Computed values

triclinic C17H18N4S (P-1, no. 2) by r²SCAN+rVV10 → minimum H–N interatomic distance 1.02 angstrom, minimum C–H interatomic distance 1.08 angstrom, minimum C–N interatomic distance 1.29 angstrom, nearest-neighbour C–C distance 1.38 angstrom, minimum C–S interatomic distance 1.68 angstrom
monoclinic CaMn16O32 (Pm, no. 6) by r²SCAN+U → minimum Mn–O interatomic distance 1.84 angstrom, minimum Ca–O interatomic distance 2.40 angstrom
tetragonal FePd15Cu4 (P4/mmm, no. 123) by DFT (r2SCAN) → minimum Fe–Pd interatomic distance 2.71 angstrom, minimum Pd–Cu interatomic distance 2.71 angstrom, nearest-neighbour Pd–Pd distance 2.71 angstrom
NaInPu2Cl8 (P2/m) by r²SCAN+rVV10 → minimum Pu–Cl interatomic distance 2.66 angstrom, minimum Na–Cl interatomic distance 2.75 angstrom, minimum In–Cl interatomic distance 3.04 angstrom
cubic GaTi4Te8 (F-43m, no. 216) by r²SCAN+rVV10 → minimum Ga–Te interatomic distance 2.63 angstrom, minimum Ti–Te interatomic distance 2.71 angstrom
orthorhombic NiRh2Zn8 (Immm, no. 71) by DFT (r2SCAN) → minimum Ni–Zn interatomic distance 2.50 angstrom, nearest-neighbour Zn–Zn distance 2.51 angstrom, minimum Rh–Zn interatomic distance 2.55 angstrom
monoclinic Rb2InSb2 (C2/m, no. 12) by r²SCAN+rVV10 → minimum In–Sb interatomic distance 2.91 angstrom, nearest-neighbour Sb–Sb distance 2.91 angstrom, minimum Rb–Sb interatomic distance 3.45 angstrom
Ca3Ni2Si4 (C2/m) by DFT (r2SCAN) → minimum Ni–Si interatomic distance 2.22 angstrom, minimum Ca–Si interatomic distance 3.11 angstrom
trigonal Ta5S8 (P312, no. 149) by r²SCAN+rVV10 → minimum Ta–S interatomic distance 2.44 angstrom
orthorhombic Ca2In3Ga (Pmm2, no. 25) by DFT (r2SCAN) → minimum In–Ga interatomic distance 2.69 angstrom, nearest-neighbour In–In distance 2.81 angstrom, minimum Ca–In interatomic distance 3.28 angstrom, minimum Ca–Ga interatomic distance 3.32 angstrom
CuAmW2O8 (P-1) by DFT (r2SCAN) → minimum W–O interatomic distance 1.75 angstrom, minimum Cu–O interatomic distance 1.87 angstrom, minimum Am–O interatomic distance 2.34 angstrom
orthorhombic KLiThSe3 (Cmcm, no. 63) by r²SCAN+rVV10 → minimum Li–Se interatomic distance 2.51 angstrom, minimum Th–Se interatomic distance 2.91 angstrom, minimum K–Se interatomic distance 3.32 angstrom
tetragonal La2FeZn2Ge4 (I4/mmm, no. 139) by DFT (r2SCAN) → minimum Fe–Ge interatomic distance 2.53 angstrom, minimum Fe–Zn interatomic distance 2.59 angstrom, minimum La–Ge interatomic distance 3.18 angstrom
orthorhombic Ag4Au8Si (Pmm2, no. 25) by DFT (r2SCAN) → minimum Au–Si interatomic distance 2.32 angstrom, nearest-neighbour Au–Au distance 2.86 angstrom, minimum Ag–Au interatomic distance 2.88 angstrom
tetragonal SrMg2Ga (P4/nmm, no. 129) by DFT (r2SCAN) → minimum Mg–Ga interatomic distance 2.84 angstrom, minimum Sr–Ga interatomic distance 3.31 angstrom
triclinic Tb6NiBr10 (P-1, no. 2) by r²SCAN+rVV10 → minimum Tb–Ni interatomic distance 2.60 angstrom, minimum Tb–Br interatomic distance 2.80 angstrom
Ca8IrSn2 (C2/m) by DFT (r2SCAN) → minimum Ca–Ir interatomic distance 2.89 angstrom, minimum Ca–Sn interatomic distance 3.22 angstrom
AgCuHgI4 (P222) by r²SCAN+rVV10 → minimum Cu–I interatomic distance 2.60 angstrom, minimum Ag–I interatomic distance 2.81 angstrom, minimum Hg–I interatomic distance 2.83 angstrom
Cu4Se3 (Fd-3m) by DFT (r2SCAN) → minimum Cu–Se interatomic distance 2.35 angstrom
orthorhombic Co6Ge2Si (Amm2, no. 38) by DFT (r2SCAN) → minimum Co–Si interatomic distance 2.29 angstrom, minimum Co–Ge interatomic distance 2.38 angstrom, nearest-neighbour Co–Co distance 2.48 angstrom
Sr2CaAgN (P4/mmm) by r²SCAN+rVV10 → minimum Ca–N interatomic distance 2.40 angstrom, minimum Sr–N interatomic distance 2.61 angstrom, minimum Sr–Ag interatomic distance 3.55 angstrom
tetragonal SrCuBiSb (P4/nmm, no. 129) by r²SCAN+rVV10 → minimum Cu–Sb interatomic distance 2.63 angstrom, nearest-neighbour Bi–Bi distance 3.17 angstrom, minimum Sr–Sb interatomic distance 3.38 angstrom
Fe3Ga (Immm) by DFT (r2SCAN) → nearest-neighbour Fe–Fe distance 2.45 angstrom, minimum Fe–Ga interatomic distance 2.53 angstrom
Ra3NpO6 (C2/m) by DFT (r2SCAN) → minimum Np–O interatomic distance 2.07 angstrom, minimum Ra–O interatomic distance 2.68 angstrom
Hf3CuO (Cmcm) by DFT (r2SCAN) → minimum Hf–O interatomic distance 2.26 angstrom, minimum Hf–Cu interatomic distance 2.68 angstrom
monoclinic MoRh2Pt4 (C2/m, no. 12) by DFT (r2SCAN) → nearest-neighbour Rh–Rh distance 2.66 angstrom, minimum Rh–Pt interatomic distance 2.67 angstrom, minimum Mo–Rh interatomic distance 2.71 angstrom, nearest-neighbour Pt–Pt distance 2.72 angstrom
trigonal HfPd3Zn2 (P-3m1, no. 164) by DFT (r2SCAN) → minimum Pd–Zn interatomic distance 2.56 angstrom, minimum Hf–Pd interatomic distance 2.70 angstrom
TiPdPt4 (Cmmm) by DFT (r2SCAN) → minimum Ti–Pt interatomic distance 2.69 angstrom, minimum Pd–Pt interatomic distance 2.72 angstrom
C16H14CuI2N2O5 (P-1) by r²SCAN+rVV10 → minimum H–O interatomic distance 0.98 angstrom, minimum H–C interatomic distance 1.08 angstrom, minimum C–O interatomic distance 1.24 angstrom, minimum N–C interatomic distance 1.32 angstrom, nearest-neighbour C–C distance 1.36 angstrom, minimum Cu–O interatomic distance 1.95 angstrom
rhombohedral Sc8Ge3PSe4 (R-3m, no. 166) by DFT (r2SCAN) → minimum Sc–P interatomic distance 2.67 angstrom, minimum Sc–Ge interatomic distance 2.68 angstrom, minimum Sc–Se interatomic distance 2.79 angstrom
YbCd(OH)2Br2 (P3m1) by r²SCAN+rVV10 → minimum O–H interatomic distance 0.97 angstrom, minimum Cd–O interatomic distance 2.31 angstrom, minimum Yb–O interatomic distance 2.32 angstrom, minimum H–Br interatomic distance 2.68 angstrom
monoclinic CrAu5 (C2/m, no. 12) by DFT (r2SCAN) → nearest-neighbour Au–Au distance 2.85 angstrom, minimum Cr–Au interatomic distance 2.87 angstrom